Simulation summary

Crystal; Symmetry; Functional; Sb³⁺ ¹S_0 → ³P_1 absorption energy [eV]; Sb³⁺ emission energy [eV]
ordered MgSe0.2S0.8; I4/mmm; r²SCAN with spin-orbit coupling, ΔSCF scaled to measurement; 3.01; 2.22